We ran PET-OMAD-S (machine-learned potential) on Zr3TiO8 (C222) and found that its polycrystalline shear wave velocity is 2.797 km s⁻¹ and its Debye characteristic temperature from elastic data is 396.8 K. When LiAlSi (F-43m) (at 7.5 GPa) is calculated with rSCAN, the calculated bandgap is 0.15 eV.